rev-vdW-DF2 run on a bilayer of MoSSe (Se-Mo-S from the bottom) on MoSSe (S-Mo-Se from the bottom) sliding from AbA BcB to AbA CaC stacking, at +4% biaxial strain, sites lettered from the bottom, anions in capitals (remark: not checked against measurements; sensitive to the choice of valence shells) finished: energy of a shear domain wall (Frenkel-Kontorova model) = 0.845 eV/nm, energy of a tensile domain wall (Frenkel-Kontorova model) = 1.367 eV/nm, width of a tensile domain wall (Frenkel-Kontorova model) = 5.38 nm